{"compound": "CaAu₂GeS₄", "space_group": "I222, No. 23", "method": "PBEsol+D3(BJ)", "remark": "doubtful: it includes the strain energy of another functional's geometry", "formation energy [eV/atom]": -0.69}
{"compound": "MgZnGa", "space_group": "P6₃/mmc, No. 194", "method": "AM05", "formation energy [eV/atom]": -0.10}
{"compound": "Mg2ZnCdSe4", "space_group": "Cm", "method": "PBEsol", "formation energy [eV/atom]": -0.90}
{"compound": "Ir₆Pb₅Ge", "space_group": "R32, No. 155", "method": "SevenNet-0 (machine-learned potential)", "formation energy [eV/atom]": 0.17}
{"compound": "BiSb₃Te₆", "space_group": "R3m, No. 160", "method": "r2SCAN+rVV10", "formation energy [eV/atom]": -0.16}
{"compound": "Co₂NiSn₄", "space_group": "R-3m, No. 166", "method": "PBEsol", "formation energy [eV/atom]": -0.14}
{"compound": "Ba₃Y₂S₆", "space_group": "I4/mmm, No. 139", "method": "PBEsol", "formation energy [eV/atom]": -2.09}
{"compound": "ordered Hf₀.₈Zr₀.₂S₁.₈Te₀.₂", "space_group": "P3m1, No. 156", "method": "r2SCAN", "remark": "doubtful: it includes the strain energy of another functional's geometry", "formation energy [eV/atom]": -1.74}
{"compound": "TiNbNi₂Zn₂", "space_group": "P-3m1, No. 164", "method": "rMS-RPBEl", "remark": "doubtful: it includes the strain energy of another functional's geometry", "formation energy [eV/atom]": -0.28}
{"compound": "ZnSc₂O", "space_group": "R3m, No. 160", "method": "WC", "remark": "doubtful: it includes the strain energy of another functional's geometry", "formation energy [eV/atom]": -1.59}
{"compound": "Sr₄PBiO", "space_group": "I4mm, No. 107", "method": "SevenNet-l3i5 (machine-learned potential)", "formation energy [eV/atom]": -1.51}
{"compound": "Zr₃NbPd₂", "space_group": "P4/mmm, No. 123", "method": "LDA", "remark": "doubtful: it includes the strain energy of another functional's geometry", "formation energy [eV/atom]": -0.43}
{"compound": "Ti₃Se", "space_group": "R-3c, No. 167", "method": "HSE06", "formation energy [eV/atom]": -0.25}
{"compound": "Ba₂GaTe₄", "space_group": "P2₁/m, No. 11", "method": "PET-OMat-S (machine-learned potential)", "formation energy [eV/atom]": -1.15}
{"compound": "La₃Y₂Si₂O₁₂", "space_group": "C2/m, No. 12", "method": "SevenNet-0 (machine-learned potential)", "formation energy [eV/atom]": -3.16}
{"compound": "ordered CdSe₀.₅Te₀.₅", "space_group": "R3m, No. 160", "method": "SCAN", "remark": "doubtful: it includes the strain energy of another functional's geometry", "formation energy [eV/atom]": -0.57}